Computed values

crystal & space group & system & theory & remark & result \\
\hline
reaction H3PO4 + Ge(OH)3(OGeH3) → P(O)(OH)2(OGe(OH)3) + GeH3(OH) in aqueous solution & - & undissociated molecules at 1 mol/L in pure water, no explicit solvent & DLPNO-CCSD(T)/CBS//B3LYP-D4 plus ωB97M-V/SMD solvation & checked against only a few measurements & Δ_rG(25 °C) 6.6 kJ mol⁻¹ \\
NiSi2 & Fm-3m & - & r2SCAN+SOC & not checked against measurements & ρλ at constant λ 13.8 ×10⁻¹⁶ Ω m² \\
clean Ru(0001) surface & - & reaction Hf(NMe2)4 → Hf(NMe2)3* + NMe2* (Hf(NMe2)4 = tetrakis(dimethylamido)hafnium) at a full inhibitor layer of CF3COOH (bound by CF3COOH → C2O2F3* + ½ H2; 6.3 per nm²), less one molecule per cell,, 1.57 nm² cell & optB88-vdW//r2SCAN+rVV10 & not checked against measurements; the adsorbed precursor is ionized, so this holds only at about one per cell; the inhibitors move aside, over an unknown barrier & energy barrier with respect to the adsorbed state 2.12 eV \\
clean (0001) face of Al2O3 in the alpha phase & - & surface Al atom (bonded to 3 O, and to S of the adsorbate; 0.6 Å above the adsorbate-free surface's top heavy atom) beside reacted H2S (split into SH (on Al) and H (on O)), coverage 0.73 per nm² & r2SCAN ΔSCF on r2SCAN+rVV10 geometries & its lab check passed, but had no case like this; other products may be lower & ΔE_B(Al 2p3/2) relative to the substrate line -0.30 eV; initial-state contribution to the substrate-referenced aluminum 2p3/2 binding-energy shift -0.53 eV; Al 2p3/2 final-state shift vs. the substrate line 0.23 eV \\